| Compound | Space group | Theory | Result |
|---|---|---|---|
| tetragonal Sr2Cs3H7 | I4/mmm | HSEsol | energy of formation -0.4 eV per atom |
| rhombohedral Li3SbS3 | R3c | r2SCAN | volume 20 Å³ per atom |
| monoclinic BaCs2Te2 | C2/c | r2SCAN | density 3.57 g/cm³; energy above competing phases 110 meV/atom; cohesive energy 3.07 eV/atom |
| tetragonal CuRb2F6 | I4/mmm | r2SCAN | density 3.85 g/cm³; energy above competing phases -35 meV/atom; cohesive energy 3.40 eV/atom |